Computed values

compound & case & method & remark & V(r = 0.3 Å) [eV] & V(r = 0.35 Å) [eV] & V(r = 0.4 Å) [eV] & V(r = 0.45 Å) [eV] & V(r = 0.5 Å) [eV] & V(r = 0.6 Å) [eV] \\
\hline
isolated neutral Ne–Pt diatomic system & lowest electronic state found, relative to the separate atoms & scalar-relativistic CCSD(T) & not checked against measurements & 4776.2 & 3195.5 & 2226.7 & 1595.3 & 1160.1 & 634.4 \\